{"formula": "wurtzite magnesium telluride(11-20) slab", "sg": "#186", "case": "20.5 Å slab", "xc": "GGA-PBEsol", "ionization potential (IP) [eV]": 5.89}
{"formula": "SiS₂ (silicon(IV) sulfide)", "sg": "#137", "case": "isolated sheet, 3L", "xc": "RPBE+D3", "hole effective mass mh* harmonically averaged over directions [m0]": 0.647}
{"formula": "Si₃P₄", "sg": "#220", "case": "neutral Va_P defect, Si-rich case, periodic cell with 28 atoms", "xc": "GGA-PBE", "formation energy E_f [eV]": 1.88}
{"formula": "MoWFe2Ga4Ge4", "sg": "I-42m", "xc": "MACE-MPA-0 (machine-learned potential)", "mean atomic volume [Å3/atom]": 15.6}
{"formula": "PtCdAl₄", "sg": "#12", "xc": "WC", "density of states within about 0.4 eV of the Fermi energy [states/eV per atom]": 0.320}
{"formula": "rutile germanium(IV) oxide(100) slab", "sg": "#136", "case": "4.4 Å slab", "xc": "GGA-PBEsol", "ionization potential (IP) [eV]": 8.61}
{"formula": "SnGe₂(11-20) slab", "sg": "#164", "case": "6.4 Å thick hydrogen-passivated film", "xc": "GGA-PBE", "ionization potential (IP) [eV]": 4.69}
{"formula": "ZrSiC₂", "sg": "#156", "case": "Nb_Zr defect (site 1 of 3), 8.33% Nb substitution", "xc": "GGA-PBE", "calculated widest band gap in the vicinity of the Fermi level [eV]": 0.808, "calculated energy separation between the highest filled and lowest empty states [eV]": 0.000}
{"formula": "BaSeS(010) slab", "sg": "#9", "case": "9.9 Å slab", "xc": "HSE06@PBE", "calculated VBM–CBM gap [eV]": 2.24}
{"formula": "InAlS3", "sg": "Cm", "case": "sheet, 1 layer", "xc": "revPBE+D3", "remark": "doubtful", "CBM depth below vacuum [eV]": 5.14}
{"formula": "Zr₃GeO₈", "sg": "#65", "xc": "GGA-PBEsol", "lattice parameter a [Å]": 6.702, "lattice parameter b [Å]": 6.722, "lattice parameter c [Å]": 6.328}
{"formula": "Mg₂Cd₂STe₃", "sg": "#25", "case": "Ga_Cd defect (next to 4 Te), 1 out of 8", "xc": "DFT-LDA", "remark": "doubtful: it includes the strain energy of another functional's geometry", "ΔE_sub [eV]": 0.56}